At the DFT-PBEsol level, AuSbSn$_4$ in C2/c shows an electronic density of states near the Fermi level (within about 0.4 eV) of 0.488 states/eV per atom.
According to hybrid DFT (HSE06), a (0001)-oriented surface of D024 Pt$_3$Zr (11.5 Å thick film) has a computed energy band gap of 0.00 eV.
According to PET-OMat-S (machine-learned potential), ordered CoAl$_{0.5}$Ga$_{1.5}$ in Pn$\bar{3}$m has a Voigt–Reuss–Hill shear modulus of 35.78 GPa, a Hill Young's modulus E$_H$ of 97.08 GPa, a frequency of the highest optical mode at Γ in the computed cell of 287.4 cm^-1, a mixing energy relative to CoAl$_2$ and CoGa$_2$ in the Fm$\bar{3}$m structure of -6.414 meV atom⁻¹, a Hill-averaged Poisson ratio of 0.357 and a polycrystalline longitudinal elastic wave velocity v$_l$ of 4.984 km/s.
At the AM05 level, the (110) surface of Ni2MnIn in Fm-3m (4.2 Å film) (remark: doubtful: it includes the strain energy of another functional's geometry) shows a specific surface energy of 1.80 J m⁻².